{"formula": "CdSnAs2", "sg": "R-3m", "xc": "r²SCAN", "average DOS within approximately ±0.4 eV of the Fermi level [states/eV per atom]": 0.470}
{"formula": "Ba₂TiRuO₆ (barium titanium ruthenium oxide)", "sg": "P4/mmm, #123", "case": "H_O defect (next to 1 Ru and 1 Ti), 16.7% H", "xc": "vdW-DF-cx", "average DOS within approximately ±0.4 eV of the Fermi level [states/eV per atom]": 0.293, "spin polarisation of the electronic states near the Fermi level [%]": -6.76, "net magnetic moment of the simulation cell (spin only) [Bohr magnetons]": 0.347, "maximum local spin moment [Bohr magnetons]": 0.232}
{"formula": "In₂AsBi", "case": "Se_As defect in a sheet, 11.1% Se", "xc": "r²SCAN", "average DOS within approximately ±0.4 eV of the Fermi level [states/eV per atom]": 0.230}
{"formula": "Al₆N₅P", "sg": "P3m1, #156", "case": "V_N× defect (site 1 of 5), 36-atom cell", "xc": "PBEsol", "average DOS within approximately ±0.4 eV of the Fermi level [states/eV per atom]": 0.180}